{"formula": "RuTa₂", "sg": "#123", "xc": "DFT (r2SCAN)", "formation energy per atom [eV per atom]": -0.31}
{"formula": "Zr2Pt2GaP", "sg": "I-42d", "xc": "PET-OMat-S (machine-learned potential)", "formation energy per atom [eV per atom]": -0.97}
{"formula": "Cu₂In₆LaY", "sg": "#38", "xc": "hybrid DFT (HSE06)", "formation energy per atom [eV per atom]": -0.41}
{"formula": "Ga₃HfIr₃Mg₃Ti₂", "sg": "#44", "xc": "rev-vdW-DF2", "remark": "doubtful: it includes the strain energy of another functional's geometry", "formation energy per atom [eV per atom]": -0.48}
{"formula": "Cd2GeSe4", "sg": "I-42m", "xc": "MACE-MPA-0 (machine-learned potential)", "formation energy per atom [eV per atom]": -0.48}
{"formula": "ordered Mg₀.₂Zn₀.₈S₀.₆Te₀.₄", "sg": "#44", "xc": "vdW-DF-C09", "formation energy per atom [eV per atom]": -0.72}
{"formula": "N₂NbV", "sg": "#174", "xc": "DFT (r2SCAN)", "formation energy per atom [eV per atom]": -1.28}
{"formula": "Ba2ZnCu", "sg": "P4/mmm", "xc": "PET-MAD-S 1.6 (machine-learned potential)", "formation energy per atom [eV per atom]": -0.05}
{"formula": "Ba₂S₂SrTe", "sg": "#8", "xc": "DFT (r2SCAN)", "formation energy per atom [eV per atom]": -2.28}
{"formula": "HfPtTe₆Zr", "sg": "#156", "xc": "DFT (LDA)", "formation energy per atom [eV per atom]": -0.71}
{"formula": "Nb2PbC", "sg": "P63/mmc", "xc": "hybrid DFT (HSE06)", "formation energy per atom [eV per atom]": -0.41}
{"formula": "RuTi₂W₂", "sg": "#139", "xc": "rev-vdW-DF2", "remark": "doubtful: it includes the strain energy of another functional's geometry", "formation energy per atom [eV per atom]": -0.37}
{"formula": "ordered Ga₀.₂Sc₀.₈N", "sg": "#44", "xc": "PET-OMat-S+D3(BJ) (machine-learned potential)", "formation energy per atom [eV per atom]": -1.49}
{"formula": "AuBiGe", "sg": "#156", "xc": "optB86b-vdW", "formation energy per atom [eV per atom]": 0.04}
{"formula": "NbW₃", "sg": "#63", "xc": "PET-OMAD-S (machine-learned potential)", "formation energy per atom [eV per atom]": -0.03}
{"formula": "Al₄AsS₃", "sg": "#139", "xc": "optB86b-vdW", "remark": "doubtful: it includes the strain energy of another functional's geometry", "formation energy per atom [eV per atom]": -0.65}
{"formula": "GaInZn", "sg": "#129", "xc": "PET-OMAD-S (machine-learned potential)", "formation energy per atom [eV per atom]": 0.03}
{"formula": "AuCs", "sg": "#63", "xc": "SCAN", "remark": "doubtful: it includes the strain energy of another functional's geometry", "formation energy per atom [eV per atom]": -0.45}
{"formula": "Co₂MnTa₂V", "sg": "#12", "xc": "rVV10", "remark": "doubtful: it includes the strain energy of another functional's geometry", "formation energy per atom [eV per atom]": -0.26}
{"formula": "CuInSn", "sg": "#11", "xc": "MACE-MPA-0 (machine-learned potential)", "formation energy per atom [eV per atom]": 0.01}
{"formula": "InMg₄Zn₃", "sg": "#123", "xc": "DFT-PBEsol", "formation energy per atom [eV per atom]": -0.06}
{"formula": "BIn₂LaPt₂", "sg": "#123", "xc": "DFT-PBEsol", "formation energy per atom [eV per atom]": -0.48}
{"formula": "CuIn₅Y", "sg": "#123", "xc": "mBEEF", "formation energy per atom [eV per atom]": -0.33}
{"formula": "Cd₃Hg₃S₄Se₂", "sg": "#8", "xc": "DFT-PBEsol", "formation energy per atom [eV per atom]": -0.40}
{"formula": "Cl₂HgO₂PbSn", "sg": "#8", "xc": "DFT (LDA)", "remark": "doubtful: it includes the strain energy of another functional's geometry", "formation energy per atom [eV per atom]": -1.17}
{"formula": "Rb₂S₄ScY", "sg": "#164", "xc": "r²SCAN+D3(BJ)", "formation energy per atom [eV per atom]": -2.17}
{"formula": "MoSi2C3", "sg": "P3m1", "xc": "optB88-vdW", "formation energy per atom [eV per atom]": 0.06}
{"formula": "Pb2NbO4", "sg": "I4/mmm", "xc": "hybrid DFT (HSE06)", "formation energy per atom [eV per atom]": -1.62}
{"formula": "LiSc2BiO6", "sg": "R3", "xc": "DFT (LDA)", "remark": "doubtful: it includes the strain energy of another functional's geometry", "formation energy per atom [eV per atom]": -2.70}
{"formula": "ordered In₀.₅Al₀.₂₅Ga₀.₂₅Te", "sg": "#8", "xc": "DFT (LDA)", "formation energy per atom [eV per atom]": -0.27}
{"formula": "C₄CsN₃", "sg": "#2", "xc": "DFT (LDA)", "remark": "doubtful: it includes the strain energy of another functional's geometry", "formation energy per atom [eV per atom]": 0.11}
{"formula": "AlHfZr", "sg": "#194", "xc": "DFT (r2SCAN)", "formation energy per atom [eV per atom]": -0.35}